Calculations on the reaction O-H* + HfCp(NMe2)3 → O-Hf(C5H5)(NMe2)2* + HNMe2 (HfCp(NMe2)3 = (cyclopentadienyl)tris(dimethylamido)hafnium) at a full inhibitor layer of (dimethylamino)trimethylsilane (bound by SiMe3(NMe2) + H* → SiC3H9* + C2H7N; 2.5 per nm²) on non-crystalline HfO2 with 6.7 surface OH groups per square nanometer (supercell area of 1.19 nm²) with r2SCAN+rVV10 (remark: not checked against measurements; a surface atom is drawn up, over an unknown barrier; an unconfirmed saddle; one patch of a glass that a learned potential made) yield an ETS relative to the separated reactants of 1.21 eV, a ΔE‡ (from the adsorbed state) of 2.07 eV and an increase in TS energy caused by the inhibitor, relative to the uninhibited surface, each at its best site of 2.94 eV.
Calculations on the reaction Ru(tmm)(CO)3 → C7H5O3Ru* + H* (by C-H scission; Ru(tmm)(CO)3 = tricarbonyl(trimethylenemethane)ruthenium) at a full inhibitor layer of pentanenitrile (bound by BuCN → C5H8N* + ½ H2; 2.5 per nm²), less one molecule per cell, on clean (0001) facet of Ru (supercell area of 1.57 nm²) with optB88-vdW//r2SCAN+rVV10 (remark: not checked against measurements) yield an ETS relative to the separated reactants of -2.29 eV, a ΔE‡ (from the adsorbed state) of 0.52 eV, an increase in TS energy caused by the inhibitor, relative to the uninhibited surface, each at its best site of 0.43 eV and a reaction energy to the adsorbed products, relative to the separated reactants of -2.72 eV.